Simulation summary

GaP (space group F-43m, no. 216), interstitial Zn at the core of the pure-edge Lomer dislocation with P core atoms, Burgers vector 1/2⟨110⟩, line along ⟨110⟩, glide plane (001), core structure: 5/7 ring, one defect per 15.4 Å of line by r2SCAN (remark: the crystal between the cell's cores is strongly sheared) => nearest-neighbor distance of Zn in bulk, q = +2 2.40 angstrom, Löwdin partial charge of Zn in the bulk for the +2 charge state 1.44 e